crystal & symmetry & theory & maximum ρλ over the transport axes [×10⁻¹⁶ Ω m²] \\
\hline
monoclinic Au1 Br5 La4 & C2/m & r2SCAN+rVV10 & 229 \\